First-principles data

tetragonal YMn2Si2(001) (space group I4/mmm) | RPBE | ΔE_ads of undissociated N2 at the RPBE level -0.28 eV
orthorhombic Th2Ir2Pb(010) (space group Cmmm) | RPBE | ΔE_ads of undissociated N2 at the RPBE level -0.14 eV
cubic YRu2(111) (space group Fd-3m) | RPBE | ΔE_ads of undissociated N2 at the RPBE level -0.95 eV
orthorhombic SrPtAl2(010) (space group Cmcm) | RPBE | ΔE_ads of undissociated N2 at the RPBE level -0.19 eV
PrRu2B2 (space group Fddd), (111) surface | RPBE | ΔE_ads of undissociated N2 at the RPBE level -0.87 eV
monoclinic TiMoRu2As2(010) (space group P2_1/m) | RPBE | ΔE_ads of undissociated N2 at the RPBE level -1.45 eV
orthorhombic ThOs2B2(111) (space group Fddd) | RPBE | ΔE_ads of undissociated N2 at the RPBE level -0.74 eV
hexagonal Y3PdAg2In3(11-21) (space group P-62m) | RPBE | ΔE_ads of undissociated N2 at the RPBE level -0.35 eV
LiLaSn (space group Pnma), (101) surface | RPBE | ΔE_ads of undissociated N2 at the RPBE level -1.01 eV
TbAcNi2Si4 (space group Amm2), (011) surface | RPBE | ΔE_ads of undissociated N2 at the RPBE level -0.31 eV